We ran ωB97M-V/SMD//B3LYP-D4 on the cleavage of the Sn-O bond in SnF3-OSi(OH)3 (a model cluster for Sn silicate) by aqueous HCl (via initial addition of the incoming ligand to the metal, 1 M etchant as a preformed complex, 3 added explicit waters) (remark: this method missed its lab check; the change with temperature is unreliable; the metal has fewer neighbors than in many solids, so may react far more easily than its film; the metal may hold too few waters; ωB97M-V's barriers on metals are below measured ones; forms with a further bridge, which can be much lower, were left out) and found that its activation free energy at 80 °C (largest rise from the reactants or any earlier minimum) is 41.7 kJ mol⁻¹ and its log10 k (Eyring, per bond, k in s⁻¹, 80 °C, 1 M preassociated etchant) is 6.7.